the reaction (CH3)3CNH2* → (CH3)3CNH* + H* on Mo(110) precovered with 2.9 (CH3)3CN per nm² (1.75 nm² cell) was studied in harmonic transition-state theory on rev-vdW-DF2 (remark: this method missed its lab check on clean surfaces' barriers; may be too fast, as any rise to the separated fragments isn't counted), where its decadic logarithm of the forward rate coefficient in s⁻¹ at 200 °C equals 5.9, its decadic logarithm of the forward rate coefficient in s⁻¹ at 300 °C equals 7.1, its decadic logarithm of the forward rate coefficient in s⁻¹ at 400 °C equals 8.0 and its log10 of the reactive sticking coefficient at 300 °C, neglecting site blocking by the layer equals -7.8.